DFT results

compound, symmetry, functional, volume-normalized absorption cross section of a small nanosphere in water (400–700 nm) [μm²/μm³], volume-normalized absorption cross section of a small nanosphere in water (700–1350 nm) [μm²/μm³]
Ta4NbRu, Cmmm, DFT (r2SCAN), 9.7, 4.1
Ta2V, Cmcm, DFT (r2SCAN), 9.3, 3.0
CaMg2Rh, Pnma, DFT (r2SCAN), 25, 5.8
Y6Pd2Ga, Immm, DFT (r2SCAN), 22, 5.4
Sc2ZrNbN4, P2/m, DFT (r2SCAN), 42, 4.5
Ca4Mg3Ga, P4/mmm, DFT (r2SCAN), 33, 6.8
Ta14NbRh, Cmmm, DFT (r2SCAN), 16, 4.3
Zr2AsTe2, R-3m, r2SCAN+rVV10, 11, 8.4
ordered Sr0.5Ca0.5Al, Amm2, DFT (r2SCAN), 27, 8.0
CaPd4SnP2, P4/mmm, DFT (r2SCAN), 23, 7.2
SrCa3Pt2, Pmc21, DFT (r2SCAN), 35, 5.0
Sc2Mg2PtAuZn2, P-4m2, DFT (r2SCAN), 26, 4.4
YB, Cmcm, r2SCAN+rVV10, 27, 8.8
Sc2RuP, Amm2, DFT (r2SCAN), 15, 4.3
NaLuPd6O8, Pm-3, DFT (r2SCAN), 16, 4.9
NbNiAu, P-6m2, DFT (r2SCAN), 8.0, 4.7
Sc3NbSn2C2, P3m1, DFT (r2SCAN), 15, 4.7
HfBeB, P-6m2, DFT (r2SCAN), 29, 7.1
Mg2Co3Ga, P6_3/mmc, DFT (r2SCAN), 19, 4.4
Pr5Co2B6, R-3m, DFT (r2SCAN), 9.9, 3.2
BaLaB12, Fm-3m, DFT (r2SCAN), 7.7, 20
CaPd4In6, I-42m, DFT (r2SCAN), 15, 5.6
PdIn4, P4/mmm, DFT (r2SCAN), 12, 3.0
MgAu5Sb, P4/mmm, DFT (r2SCAN), 20, 2.1